First-principles data

[r2SCAN meta-GGA] alpha-cristobalite GeO2(001), 11.0 Å film: calculated direct band gap = 2.567 eV [expt.: bulk GeO2 (rutile, P42/mnm): band gap = 4.68 eV]
[HSE06 hybrid DFT] 6R-PbI2: calculated direct band gap = 2.925 eV [expt.: PbI2 (P-3m1): band gap = 2.6 eV (300 K)]